Calculated properties

Within ωB97M-V/SMD//B3LYP-D4 with no outer waters, [Zn(C4H13N3)(H2O)3]2+ in water (octahedral, singlet, ligand bound by 3 amine N; ligand, in any protonation state: diethylenetriamine) is found to have a smallest Wiberg bond order of the Zn–N(amine) bonds to the ligand of 0.12, a WBI_max(Zn–N_amine), ligand of 0.17, a minimum Zn–water Wiberg bond order of 0.07 and a maximum zinc–water bond order (Wiberg) of 0.10.